Simulation summary

When Ir₁₂La₂P₇ in P-6 is calculated with DFT-r2SCAN, the reflectance (450 nm) is 47 %, the reflectance (550 nm) is 48 %, the reflectance (633 nm) is 47 % and the reflectance (650 nm) is 47 %.
When Ba₂CoO₇Si₂ in P-42₁m is calculated with r2SCAN+U, the shear modulus is 40.3 GPa, the Young's modulus is 106 GPa, the Poisson ratio is 0.31, the density is 4.53 g/cm³, the hydrostatic bulk modulus is 92.5 GPa and the universal anisotropy index is 0.06.
We ran DFT-r2SCAN on Nb₃S₆Sb₂ in P6₃/mcm and found that its band centre from the Fermi level (filled shells, S 3p) is -3.63 eV.
When Sr2GeS4 in Pnma is calculated with r2SCAN+rVV10, the hole mass (along b) is 0.38 m_e, the hole mass (along c) is 2.5 m_e and the hole mass (along a) is 5.8 m_e.
We ran DFT-HSE06 on Fe₄Pd₂PtRh₂ in C2/m and found that its computed band gap is 0.00 eV.
When Ag₄Mg₂Zn₃ in C2/m is calculated with DFT-r2SCAN, the wavelength (dip in reflectance) is 550 nm and the reflectance (dip in reflectance) is 57 %.
When MgTi₂O₅ (magnesium dititanate) in C2/c is calculated with DFT-r2SCAN, the nearest neighbours (Ti–O) is 1.81 Å and the nearest neighbours (Mg–O) is 2.07 Å.
We ran DFT-r2SCAN on LaZrNi4Ga2 in P-6m2 and found that its formation energy is -0.51 eV per atom.